## BaTbAgS3 (C2/m, monoclinic)
DFT-HSE06 results
remark: 4f levels left out
calculated band gap: 1.81 eV

## NaInS2 (R-3m)
DFT-HSE06 results
calculated band gap: 2.80 eV
observed: band gap 2.3 eV

## C7H4Cu2N6 (P212121)
DFT-HSE06 results
calculated band gap: 3.02 eV

## Li5Co2MnO8 (P1)
r2SCAN+U results
calculated band gap: 1.64 eV

## CsCePdTe3 (Cmcm, orthorhombic)
r2SCAN+rVV10 results
calculated band gap: 0.00 eV

## CoNb2O6 (P42/mnm, tetragonal)
DFT-HSE06 results
calculated band gap: 3.14 eV

## Tl2NiCo3F12 (C2/m)
r2SCAN+U results
calculated band gap: 0.77 eV

## C15H12Cl2O2 (P-1)
DFT-HSE06 results
calculated band gap: 4.69 eV

## CdGeAsP (I212121, orthorhombic)
GW (G0W0@r2SCAN) results
calculated band gap: 1.03 eV

## Ba6InSn2 (Immm, orthorhombic)
DFT-r2SCAN results
calculated band gap: 0.00 eV

## SmYS2Cl2 (Pmm2, orthorhombic)
DFT-HSE06 results
remark: 4f levels left out
calculated band gap: 3.76 eV

## BaCd2O3 (Pmmn, orthorhombic)
DFT-r2SCAN results
calculated band gap: 0.94 eV

## C9H6AuClN3PS3 (P-1)
DFT-HSE06 results
calculated band gap: 4.02 eV

## CeMnPuO6 (P42nm, tetragonal)
r2SCAN+U results
calculated band gap: 0.90 eV

## SrAu4As2 (P42/mnm, tetragonal)
DFT-HSE06 results
calculated band gap: 0.00 eV

## BaAg4F12 (Im-3m, cubic)
DFT-HSE06 results
calculated band gap: 0.00 eV